Simulation summary

- cubic Hg1 Mg3 Te4 (space group P-43m): r2SCAN's bands fitted to HSE06's (with spin-orbit coupling) band gap of the bands used, in HSE06 with spin-orbit coupling 1.70 eV
- Cu2CdSiS4 (space group Pmn21): r2SCAN's bands fitted to HSE06's (with spin-orbit coupling) band gap of the bands used, in HSE06 with spin-orbit coupling 2.33 eV
- cubic Fe1 Si1 W1 (space group F-43m): r2SCAN's bands fitted to HSE06's (with spin-orbit coupling) band gap of the bands used, in HSE06 with spin-orbit coupling 0.59 eV
- monoclinic Br5 Ca4 P1 (space group C2/m), temperature: 300, bands: hse06, carriers: electrons, doping: 19: r2SCAN's bands fitted to HSE06's (with spin-orbit coupling) band gap of the bands used, in HSE06 with spin-orbit coupling 2.94 eV
- orthorhombic Ba2 Sb2 Zn1 (space group Ibam): r2SCAN's bands fitted to HSE06's (with spin-orbit coupling) band gap of the bands used, in HSE06 with spin-orbit coupling 0.60 eV
- orthorhombic Ba2 S3 Zn1 (space group Pnma): r2SCAN's bands fitted to HSE06's (with spin-orbit coupling) band gap of the bands used, in HSE06 with spin-orbit coupling 2.88 eV
- tetragonal S4 Se1 Zn5 (space group I-4m2): r2SCAN's bands fitted to HSE06's (with spin-orbit coupling) band gap of the bands used, in HSE06 with spin-orbit coupling 2.88 eV
- tetragonal Mg1 Sb2 (space group I4<sub>1</sub>22): r2SCAN's bands fitted to HSE06's (with spin-orbit coupling) band gap of the bands used, in HSE06 with spin-orbit coupling 1.34 eV
- tetragonal As4 Be1 Sn2 Zn1 (space group I-4), temperature: 300, bands: hse06, carriers: electrons, doping: 19: r2SCAN's bands fitted to HSE06's (with spin-orbit coupling) band gap of the bands used, in HSE06 with spin-orbit coupling 1.09 eV
- Sr2SeS (space group R-3m): r2SCAN's bands fitted to HSE06's (with spin-orbit coupling) band gap of the bands used, in HSE06 with spin-orbit coupling 3.05 eV
- Sr3Rh(CN)3 (space group P63/m): r2SCAN's bands fitted to HSE06's (with spin-orbit coupling) band gap of the bands used, in HSE06 with spin-orbit coupling 1.43 eV
- tetragonal Ga2 Si1 Te1 (space group I-42d), temperature: 300, bands: hse06, carriers: electrons, doping: 19: r2SCAN's bands fitted to HSE06's (with spin-orbit coupling) band gap of the bands used, in HSE06 with spin-orbit coupling 1.24 eV
- RuAsTe (space group P21/c): r2SCAN's bands fitted to HSE06's (with spin-orbit coupling) band gap of the bands used, in HSE06 with spin-orbit coupling 1.62 eV
- orthorhombic Mg7 N6 Si1 (space group Ibam): r2SCAN's bands fitted to HSE06's (with spin-orbit coupling) band gap of the bands used, in HSE06 with spin-orbit coupling 2.82 eV
- MgGa2Te4 (space group I-4): r2SCAN's bands fitted to HSE06's (with spin-orbit coupling) band gap of the bands used, in HSE06 with spin-orbit coupling 1.90 eV
- Cu2InBSe4 (space group I-4): r2SCAN's bands fitted to HSE06's (with spin-orbit coupling) band gap of the bands used, in HSE06 with spin-orbit coupling 1.63 eV
- trigonal Ga4 In2 O9 (space group P-3c1): r2SCAN's bands fitted to HSE06's (with spin-orbit coupling) band gap of the bands used, in HSE06 with spin-orbit coupling 3.71 eV
- tetragonal potassium silicide (KSi) (space group I4<sub>1</sub>/acd): r2SCAN's bands fitted to HSE06's (with spin-orbit coupling) band gap of the bands used, in HSE06 with spin-orbit coupling 1.76 eV
- Ba3BiBO3 (space group P63/mmc): r2SCAN's bands fitted to HSE06's (with spin-orbit coupling) band gap of the bands used, in HSE06 with spin-orbit coupling 1.92 eV
- monoclinic Al2 Ga1 N3 (space group Cm): r2SCAN's bands fitted to HSE06's (with spin-orbit coupling) band gap of the bands used, in HSE06 with spin-orbit coupling 4.68 eV
- rhombohedral Ge1 O3 Sn1 (space group R-3): r2SCAN's bands fitted to HSE06's (with spin-orbit coupling) band gap of the bands used, in HSE06 with spin-orbit coupling 2.59 eV
- tetradymite-type Sb2Te2S (space group R-3m), temperature: 600, bands: hse06, carriers: holes, doping: 19: r2SCAN's bands fitted to HSE06's (with spin-orbit coupling) band gap of the bands used, in HSE06 with spin-orbit coupling 0.36 eV
- Zn2SiS4 (space group I-42m): r2SCAN's bands fitted to HSE06's (with spin-orbit coupling) band gap of the bands used, in HSE06 with spin-orbit coupling 4.11 eV
- rhombohedral Cd4 Hg1 Te5 (space group R3m): r2SCAN's bands fitted to HSE06's (with spin-orbit coupling) band gap of the bands used, in HSE06 with spin-orbit coupling 0.85 eV
- B1 strontium telluride: r2SCAN's bands fitted to HSE06's (with spin-orbit coupling) band gap of the bands used, in HSE06 with spin-orbit coupling 2.15 eV
- rhombohedral bismuth telluride (space group R-3m): r2SCAN's bands fitted to HSE06's (with spin-orbit coupling) band gap of the bands used, in HSE06 with spin-orbit coupling 0.08 eV
- rhombohedral H2 Hf1 S1 (space group R3m): r2SCAN's bands fitted to HSE06's (with spin-orbit coupling) band gap of the bands used, in HSE06 with spin-orbit coupling 0.98 eV
- rhombohedral Mg1 Sb2 Te4 (space group R-3m): r2SCAN's bands fitted to HSE06's (with spin-orbit coupling) band gap of the bands used, in HSE06 with spin-orbit coupling 0.30 eV
- WTe2 (space group R3m): r2SCAN's bands fitted to HSE06's (with spin-orbit coupling) band gap of the bands used, in HSE06 with spin-orbit coupling 0.83 eV
- tetragonal Ca1 Cu2 O4 (space group I4<sub>1</sub>/a): r2SCAN's bands fitted to HSE06's (with spin-orbit coupling) band gap of the bands used, in HSE06 with spin-orbit coupling 2.27 eV
- RbAs (space group P212121): r2SCAN's bands fitted to HSE06's (with spin-orbit coupling) band gap of the bands used, in HSE06 with spin-orbit coupling 1.29 eV
- monoclinic In1 S1 Te1 (space group P2<sub>1</sub>), temperature: 900, bands: hse06, carriers: electrons, doping: 19: r2SCAN's bands fitted to HSE06's (with spin-orbit coupling) band gap of the bands used, in HSE06 with spin-orbit coupling 1.23 eV